Within r²SCAN with a full core hole, an O atom (of a hydroxyl; neighbours In at 2.15 Å (which has 5 O), In at 2.19 Å (6 O); H at 0.972 Å; 0.97 Å from the defect) at interstitial H (charge +1; as a hydroxyl; nearest metals Zn at 2.6 Å, In at 2.6 Å, In at 2.7 Å, Ga at 3.4 Å and Ga at 3.4 Å) in InGaZnO4 quenched into the amorphous state at 270 K ps⁻¹ (broadened by 1 eV, energy scale aligned to the experimental peak of ZnO) (remark: not checked against measurements; a learned potential made the glass) is found to have a σ_peak (O K-edge absorption, 1st of 2 peaks) of 1.49 Mb and an absolute height of the 2nd of 2 peaks in the oxygen K-edge absorption spectrum of 0.93 Mb.